## underdense amorphous InGaZnO4 of density 5.24 g/cm³, Zn atom (bonded to 4 O; 3.39 Å from the defect) at an O vacancy holding one H (charge +1; as H on metal; the missing O was bonded to 1 Ga and 2 Zn; nearest metals Ga at 1.6 Å, Zn at 2.0 Å, Zn at 2.1 Å, Zn at 3.4 Å and Ga at 3.6 Å)
LAK on r2SCAN geometries results
remark: such values missed their lab check; a learned potential made the glass
⁶⁷Zn C_Q: -17.9 MHz